Calculated properties

compound, symmetry, case, theory, remark, result
tetragonal Rh4LiGaGe2, "P4/mmm, No. 123", -, GGA-PBEsol, -, density of electronic states g(E) within roughly 0.2 eV on either side of the Fermi level 0.430 states/eV per atom
orthorhombic Ru2CoNiSi4, "Cmmm, No. 65", -, GGA-PBEsol, -, volume 11.7 Å³/atom
cubic PbSrCrSnO6, "F-43m, No. 216", -, SCAN, -, magnetic moment per atom 0.20 μB per atom
orthorhombic ZrRu3N4, "Cmmm, No. 65", -, r2SCAN meta-GGA, -, calculated band-gap energy 0.00 eV
monoclinic Mg2ZnCdO4, "C2/m, No. 12", -, MACE-MPA-0 (machine-learned potential), -, enthalpy of formation -2.02 eV/atom
orthorhombic Sr3VN3, "Cmcm, No. 63", -, r2SCAN meta-GGA, -, ρ 4.500 g/cm3; average nearest-neighbour interatomic distance 2.155 Å; a 8.901 Å; unit cell dimension b 10.88 Å; c 5.421 Å; mean distance d_avg of the 3 nearest atoms from the V site 1.817 Å
tetragonal WPt4, "I4/m, No. 87", -, GGA-PBEsol, -, bulk modulus B 308 GPa
C6H12O6Re2S2, P-1, -, rVV10, doubtful, CBM effective mass 5.58 m0
orthorhombic SnH3BrClF, "Pnma, No. 62", -, HSE06+D3(BJ), doubtful: it includes the strain energy of another functional's geometry, enthalpy of formation -0.36 eV/atom
trigonal AgNiIn2, "P3m1, No. 156", at 8 gigapascals, r2SCAN meta-GGA, -, volume 17.6 Å³/atom
W3MoS8, Imm2, "-3% biaxial strain in the (010) plane, other dimensions held", r2SCAN+D3(BJ), -, harmonic mean of the directional hole effective masses 0.774 m0; ΔE vs. the undeformed cell 33.95 meV per atom; average of the two in-plane principal stresses (tension taken as positive) -10.56 GPa
orthorhombic LaYMn4Si4, "Cmmm, No. 65", -, mBEEF, -, magnetic moment per atom 0.91 μB per atom